Simulation summary

We ran DFT-PBEsol on MnAl6 (Cmcm, orthorhombic) and found that its volume is 15.1 Å³ per atom.
When AuAlBrI3 (P1, triclinic) is calculated with r²SCAN+D3(BJ) (remark: doubtful: this method may have relaxed the cell to another structure than the given one), the hole mass (harmonic mean over directions) is 0.970 m_e.
We ran HSE06@PBE on In6WO12 (R-3) and found that its theoretical smallest direct gap is 3.653 eV.
We ran DFT-HSE06 on Be8HfTi3 (Fmmm, orthorhombic) and found that its theoretical band gap is 0.00 eV.